Within RPBE//r2SCAN+rVV10, the reaction N-H* + N-SiH2Cl* → (N)2SiH2* + HCl (later ligand exchange; following N-H* + SiH2Cl2 → N-SiH2Cl* + HCl; the grafted Si is bonded to one NH of the surface) on β-Si3N4(0001) with mixed NH2 (6.0 per nm²) and NH (6.0 per nm²) termination (1.50 nm² simulation cell) (remark: r2SCAN+rVV10 missed its lab check on barriers; may be largely strain; other bonds change too; the path ends above the lowest product, and the step's own rise may be far lower) is found to have a maximum uphill energy along the full pathway through desorption, from any state to any later one of 1.60 eV. inward diffusion of F at the Ru(10-10) surface (1.4 F atoms/nm², from its most stable site up to 2.15 Å deep to that 2.15 to 4.3 Å deep) was studied in RPBE on rescaled rev-vdW-DF2 geometries (remark: not checked against measurements; a host atom moved far off its site), where its energy barrier for the entire pathway, neglecting zero-point vibrational energy equals 2.31 eV. The ligand transfer F* + SOCl2 → Cl* + SOFCl, which hands Cl to a top Al atom (originally bonded to 4 F and 2 O) on glassy AlOF (in-plane supercell area: 1.39 nm2) was studied in RPBE//r2SCAN+rVV10 (remark: r2SCAN+rVV10 missed its lab check on barriers; a higher saddle may lie on the way; a lower path may exist; includes a rearrangement after desorption; one site of one small amorphous model; the barrier may be largely the molecule's release from another site; the starting site has a lower form), where its effective activation energy E_a,eff (largest uphill climb from any state to a later one, desorption included) equals 1.53 eV. The etch step *YF + *O + HF(g) + HF(g) → *YF-F + *O-H + HF(g) (HF splitting its H-F bond over YF and O, with a second HF as the proton's relay) on fluorinated bixbyite Y2O3(111) at a bridging F coverage of 3.1 nm⁻² (at a site with one Y that starts bonded to O at 2.21, O at 2.27, O at 2.30, O at 2.32, O at 2.34 and F at 2.40 Å, 1.94 nm² cell) was studied in RPBE//r2SCAN+rVV10 (remark: not checked against measurements; no saddle was found), where its largest forward energy span between any two states of the reaction profile, including desorption equals 0.51 eV. outward diffusion of N at the Si/Ti-terminated TiSi(210) surface (axes b < c < a, the most weakly bound atom of an adsorbed layer of 10.3 N atoms/nm² (10 per cell), with the others left on the surface, from its most stable site 2.15 to 4.3 Å deep to that up to 2.15 Å deep) was studied in rev-vdW-DF2 (remark: not checked against measurements; the layer reconstructs the surface, and other reconstructions may be lower), where its energy barrier for the entire pathway, neglecting zero-point vibrational energy equals 1.23 eV, its barrier zero-point correction ΔZPE equals -0.01 eV and its pre-exponential factor k_0 of the rate coefficient at 300 °C equals 6.2e+12 s⁻¹. The reaction O-H* + (O)2SiH(NMe2)* → (O)3SiH* + HNMe2 (later ligand exchange; following O-H* + SiH(NMe2)3 → O-SiH(NMe2)2* + HNMe2 and then O-H* + O-SiH(NMe2)2* → (O)2SiH(NMe2)* + HNMe2; the grafted Si is bonded to two O of the surface) on amorphous SiO2 with 4.1 OH per nm² (1.45 nm² cell) was studied in rev-vdW-DF2//r2SCAN+rVV10 (remark: r2SCAN+rVV10 missed its lab check on barriers; may be largely strain; one patch of a glass that a learned potential made; the path ends above the lowest product, and the step's own rise may be far lower), where its maximum uphill energy along the full pathway through desorption, from any state to any later one equals 1.66 eV. The reaction O-H* + Hf(NMe2)4 → O-Hf(NMe2)3* + HNMe2 (first ligand exchange) on hydroxylated β-Ga2O3(010) with 5.8 terminal and 5.8 bridging OH/nm² (1.37 nm² simulation cell) was studied in rev-vdW-DF2//r2SCAN+rVV10 (remark: r2SCAN+rVV10 missed its lab check on barriers; a barrierless path may exist; a lower path may exist; a surface atom is also pulled from its site; other bonds change too; the path ends above the lowest product, and the step's own rise may be far lower), where its maximum uphill energy along the full pathway through desorption, from any state to any later one equals 0.82 eV. The ligand transfer F* + BCl3 → Cl* + BFCl2, which hands Cl to a top Li atom (originally bonded to 5 F) on LiF(100) (in-plane supercell area: 1.18 nm2) was studied in RPBE//r2SCAN+rVV10 (remark: r2SCAN+rVV10 missed its lab check on barriers; a lower path may exist; a more strongly bound state lies off this path; the saddle may be that of another motion), where its effective activation energy E_a,eff (largest uphill climb from any state to a later one, desorption included) equals 0.42 eV. Within RPBE//r2SCAN+rVV10, the etch step *AuF + *F → AuF2(g) (the Au is an adatom, and takes F from the terrace) on Au(111) with 0.9 F per nm² on its terrace (1.16 nm² cell) (remark: not checked against measurements; the open-shell product is less sure) is found to have an effective activation energy E_a,eff (largest uphill climb from any state to a later one, desorption included) of 1.48 eV. Within HSE06-D3(BJ)//r2SCAN+rVV10 with a ωB97M-V cluster correction, the etch step (*Ge)SiH3 + H(g) → *Ge• + SiH4(g) (H• breaking the last Si-Ge back bond, from the Si side) on Ge(111), with one H on each top Ge atom (1.25 nm² cell) (remark: r2SCAN+rVV10 missed its lab check on barriers; no saddle was found; semilocal DFT tends to lower or remove radicals' barriers) is found to have an effective activation energy E_a,eff (largest uphill climb from any state to a later one, desorption included) of 0.23 eV. outward diffusion of N at the Mo(100) surface (the most weakly bound atom of an adsorbed layer of 5.0 N atoms/nm² (4 per cell), with the others left on the surface, from its most stable site up to 2.15 Å deep to that on the surface) was studied in r2SCAN+rVV10 on rescaled rev-vdW-DF2 geometries (remark: not checked against measurements), where its energy barrier for the entire pathway, neglecting zero-point vibrational energy equals 0.13 eV. migration of the H atom deeper into Ti at its (0001) surface (1.9 H atoms per nm², from the lowest-energy adsorption site to the lowest-energy subsurface site at depth ≤ 2.15 Å) was studied in BEEF-vdW on rescaled rev-vdW-DF2 geometries (remark: the same calculation in rev-vdW-DF2 missed its lab check; magnetic, but relaxed without spin), where its energy barrier for the entire pathway, neglecting zero-point vibrational energy equals 1.05 eV. outward diffusion of B at the Si-terminated NbSi2(10-12) surface (1.0 B atoms/nm², from its most stable site 2.15 to 4.3 Å deep to that up to 2.15 Å deep) was studied in BEEF-vdW on rescaled rev-vdW-DF2 geometries (remark: not checked against measurements; the saddle leads to a state with a displaced host atom), where its energy barrier for the entire pathway, neglecting zero-point vibrational energy equals 1.36 eV. outward migration of sulfur at the Al/Rh-terminated (110) surface of RhAl (S at 1.3 atoms/nm², initial state the most stable site 2.15–4.3 Å beneath the surface, final state the most stable surface site) was studied in r2SCAN+rVV10 on rescaled rev-vdW-DF2 geometries (remark: not checked against measurements; metastable, as a structure with a displaced host atom lies lower; the saddle leads to a state with a displaced host atom), where its energy barrier for the entire pathway, neglecting zero-point vibrational energy equals 0.12 eV. Within HSE06-D3(BJ)//r2SCAN+rVV10, the ligand transfer F* + SiHCl(CH3)2 → H* + SiFCl(CH3)2, which hands H to a top Al atom (originally bonded to 2 O and 2 F) on surface-fluorinated α-Al2O3(0001), 10.2 F nm⁻² (in-plane supercell area: 1.37 nm2) (remark: r2SCAN+rVV10 missed its lab check on barriers; a more strongly bound state lies off this path; the starting site has a lower form) is found to have an effective activation energy E_a,eff (largest uphill climb from any state to a later one, desorption included) of 0.82 eV. Within rev-vdW-DF2, outward migration of nitrogen at the Ni/Si-terminated (010) surface of NiSi (in the b < a < c setting, the most weakly bound of 3 N adatoms per cell (5.2 nm⁻²), from its most stable site up to 2.15 Å beneath the surface to its most stable site on the surface, the others remaining adsorbed) (remark: not checked against measurements) is found to have an energy barrier for the entire pathway, neglecting zero-point vibrational energy of 0.19 eV, a barrier zero-point correction ΔZPE of -0.04 eV and a pre-exponential factor k_0 of the rate coefficient at 300 °C of 9.3e+12 s⁻¹. The etch step (*Si)2(*SiF)Si• + SF4(g) → (*Si)2(*SiF)SiF + SF3(g) (the dangling bond taking F from SF4) on Si(100)-(2×1), with one F on each dimer atom (1.18 nm² cell) was studied in RPBE//r2SCAN+rVV10 (remark: r2SCAN+rVV10 missed its lab check on barriers; a structure isn't fully relaxed; semilocal DFT tends to lower or remove radicals' barriers), where its largest forward energy span between any two states of the reaction profile, including desorption equals 0.37 eV. Within ωB97M-V//r2SCAN+rVV10, the ligand transfer F* + SiF2Cl2 → Cl* + SiF3Cl, which hands Cl to a top Hf atom (originally bonded to 5 F and 3 O) on surface-fluorinated monoclinic HfO2(-111) (F coverage: 18.3 atoms/nm²) (in-plane supercell area: 1.31 nm2) (remark: r2SCAN+rVV10 missed its lab check on barriers; other bonds change too; the barrier may be largely the molecule's release from another site; the product has a lower form; the starting site has a lower form; the surface is metastable, as it has a lower form) is found to have an effective activation energy E_a,eff (largest uphill climb from any state to a later one, desorption included) of 1.26 eV. Within RPBE on rescaled rev-vdW-DF2 geometries, inward hopping of N atoms at the NiAl(110) surface with Al/Ni termination (N overlayer of areal density 10.0 nm⁻² (7 atoms per cell), most weakly held atom penetrating from its optimal site no more than 2.15 Å beneath the surface to its optimal site 2.15 to 4.3 Å beneath it, remainder left adsorbed) (remark: not checked against measurements; the layer reconstructs the surface, and other reconstructions may be lower) is found to have an energy barrier for the entire pathway, neglecting zero-point vibrational energy of 0.32 eV. H in-diffusion at the ferromagnetic Ni(111) surface (H overlayer of areal density 14.7 nm⁻² (7 atoms per cell), most weakly held atom penetrating from its optimal site no more than 2.15 Å beneath the surface to its optimal site 2.15 to 4.3 Å beneath it, remainder left adsorbed) was studied in rev-vdW-DF2 (remark: not checked against measurements), where its energy barrier for the entire pathway, neglecting zero-point vibrational energy equals 0.53 eV, its barrier zero-point correction ΔZPE equals 0.05 eV and its pre-exponential factor k_0 of the rate coefficient at 300 °C equals 8.2e+12 s⁻¹. inward diffusion of C at the C49-TiSi2(021) surface terminated by Si (axes a < c < b, 1.2 C atoms/nm², from its most stable site on the surface to that up to 2.37 Å deep) was studied in rev-vdW-DF2 (remark: not checked against measurements; the real surface would probably be partly covered by its own adatoms), where its energy barrier for the entire pathway, neglecting zero-point vibrational energy equals 1.55 eV, its barrier zero-point correction ΔZPE equals -0.04 eV and its pre-exponential factor k_0 of the rate coefficient at 300 °C equals 6.8e+12 s⁻¹. migration of the Si atom deeper into Nb at its (110) surface (1.6 Si atoms/nm² coverage, out of the favoured surface site into the favoured site 2.15 to 4.3 Å below the surface) was studied in RPBE on rescaled rev-vdW-DF2 geometries (remark: not checked against measurements; a lower route may have been missed; the saddle leads to a state with a displaced host atom), where its energy barrier for the entire pathway, neglecting zero-point vibrational energy equals 3.35 eV. migration of the F atom deeper into Ir at its (111) surface (the most weakly bound atom of an adsorbed layer of 5.2 F atoms/nm² (3 per cell), with the others left on the surface, from its most stable site on the surface to that 2.15 to 4.3 Å deep) was studied in BEEF-vdW on rescaled rev-vdW-DF2 geometries (remark: not checked against measurements; metastable, as a structure with another adatom moved lies lower; the saddle leads to a state with a displaced host atom; the saddle leads to a state with another adatom moved), where its energy barrier for the entire pathway, neglecting zero-point vibrational energy equals 6.40 eV. outward migration of oxygen at the Co/Si-terminated (110) surface of CoSi2 (8 O adatoms per cell (9.9 per nm²), the least tightly bound one going from its lowest-energy absorbed state 2.15–4.3 Å deep to the lowest-energy one up to 2.15 Å deep, the rest staying on the surface) was studied in RPBE on rescaled rev-vdW-DF2 geometries (remark: not checked against measurements), where its energy barrier for the entire pathway, neglecting zero-point vibrational energy equals 0.67 eV. The reaction NH2(g) + H* → NH3(g) (abstraction by a radical) at a surface In atom on H-covered InN(0001) (H on three top atoms in four, 1.30 nm² cell) was studied in r2SCAN+rVV10 (remark: this method missed its lab check on barriers; its electronic state is in doubt; no saddle was found), where its maximum uphill energy along the full pathway through desorption, from any state to any later one equals 1.51 eV. Within BEEF-vdW on rescaled rev-vdW-DF2 geometries, outward diffusion of H at the Cu(100) surface (the most weakly bound atom of an adsorbed layer of 10.2 H atoms/nm² (6 per cell), with the others left on the surface, from its most stable site up to 2.15 Å deep to that on the surface) (remark: not checked against measurements; a host atom moved far off its site; metastable, as a structure with another adatom moved lies lower; the saddle leads to a state with another adatom moved) is found to have an energy barrier for the entire pathway, neglecting zero-point vibrational energy of 0.00 eV. Within BEEF-vdW on rescaled rev-vdW-DF2 geometries, H in-diffusion at θ-CuAl2(001) (Al termination) (hydrogen at 1.4 atoms per nm², moving from its lowest energy minimum at depths up to 2.15 Å to its lowest at depths of 2.15 to 5 Å) (remark: not checked against measurements) is found to have an energy barrier for the entire pathway, neglecting zero-point vibrational energy of 0.25 eV. The etch step *Ir + *OH + HBr(g) → *Ir-Br + H2O(g) (HBr turning OH into H2O; once the site has reacted with 1 HBr) on clean (110) surface of IrO2 (in-plane supercell area: 1.20 nm2) was studied in rev-vdW-DF2//r2SCAN+rVV10 (remark: not checked against measurements; a better way to the gas may need less; no saddle was found), where its effective activation energy E_a,eff (largest uphill climb from any state to a later one, desorption included) equals 2.22 eV. The ligand transfer F* + Al(CH3)3 → CH3* + AlF(CH3)2, which hands CH3 to a top Zr atom (originally bonded to 6 F) on (100)-oriented β-ZrF4 surface (in-plane supercell area: 1.54 nm2) was studied in ωB97M-V//r2SCAN+rVV10 (remark: r2SCAN+rVV10 missed its lab check on barriers; a higher saddle may lie on the way; a lower path may exist; a more strongly bound state lies off this path), where its effective activation energy E_a,eff (largest uphill climb from any state to a later one, desorption included) equals 1.92 eV. The ligand transfer F* + GeCl4 → Cl* + GeFCl3, which hands Cl to a top Mg atom (originally bonded to 5 F) on MgF2(110) (1.58 nm² cell) was studied in r2SCAN+rVV10 (remark: this method missed its lab check on barriers; the ligand ends on another atom; the products lie above the transition state; the saddle covers only part of the step), where its effective activation energy E_a,eff (largest uphill climb from any state to a later one, desorption included) equals 1.19 eV. Within rev-vdW-DF2//r2SCAN+rVV10, the ligand transfer F* + AlCl(CH3)2 → CH3* + AlFCl(CH3), which hands CH3 to a top Ti atom (originally bonded to 4 O and 2 F) on fluorinated anatase TiO2(101) at an F density of 10.3 per nm² (in-plane supercell area: 1.16 nm2) (remark: r2SCAN+rVV10 missed its lab check on barriers; a higher saddle may lie on the way; a more strongly bound state lies off this path; the path was followed in a higher electronic state) is found to have an effective activation energy E_a,eff (largest uphill climb from any state to a later one, desorption included) of 0.71 eV. Within r2SCAN+rVV10 on rescaled rev-vdW-DF2 geometries, outward migration of carbon at the Al/Ru-terminated (110) surface of RuAl (1.3 × 10¹⁴ C atoms/cm², migration from the most favorable site 2.15–4.3 Å deep to the most favorable one no deeper than 2.15 Å) (remark: not checked against measurements; the slab may have a lower magnetic state) is found to have an energy barrier for the entire pathway, neglecting zero-point vibrational energy of 1.41 eV.